Simulation summary

1. zincblende SiGe (No. 216), silicon–germanium divacancy (V_Si–V_Ge), an ordered alloy, charge +1, spin 1/2, about Cs symmetry, nucleus: Ge with 3 Si at 2.38 to 2.40 Å, 6.11 Å from the atom with the most spin: HSE06 (remark: the isotropic part lacks core polarization) smallest-magnitude principal value of the ⁷³Ge hyperfine tensor -42.3 MHz, ⁷³Ge hyperfine principal value A2 (ordered by magnitude) -42.3 MHz, principal ⁷³Ge HFCC of greatest magnitude -70.6 MHz
2. germanium, divacancy (V_Ge–V_Ge), at the measured lattice, charge -2, spin 1, about C2h symmetry, nucleus: Ge with 3 Ge at 2.49 to 2.51 Å, 3.35 Å from the atom with the most spin, mean of 2 alike: HSE06 (remark: the ground state is unsure; probably depends on the cell's size; the isotropic part lacks core polarization) smallest-magnitude principal value of the ⁷³Ge hyperfine tensor -61.6 MHz, ⁷³Ge hyperfine principal value A2 (ordered by magnitude) -61.9 MHz, principal ⁷³Ge HFCC of greatest magnitude -67.8 MHz